W:Hf$_{0.5}$Zr$_{0.5}$O$_{2}$, monoclinic P21/c, with W on 6.25% and compensating vacancies on 3.12% of the cation sites, zero stress, one Zr$_{15}$Hf$_{14}$W$_{2}$O$_{64}$ special quasirandom structure (SQS) by LDA (remark: not checked against measurements) -> energy difference from the polar Pca2_1 phase, E − E(Pca2_1) -36.3 meV per formula unit
tetragonal P42/nmc Hf$_{0.5}$Zr$_{0.5}$O$_{2}$ co-doped with Gd on 6.25% of cation sites and F on 3.12% of anion sites, zero stress, one Hf$_{15}$Zr$_{15}$Gd$_{2}$O$_{62}$F$_{2}$ special quasirandom structure (SQS) by GGA-PBEsol (remark: the same calculation in r2SCAN+rVV10 missed its lab check) -> energy difference from the polar Pca2_1 phase, E − E(Pca2_1) 41.8 meV per formula unit